crystal & space group & method & remark & conduction-band effective mass [mₑ] \\
\hline
KSrHgSb & F-43m & HLE16 & doubtful & 0.29 \\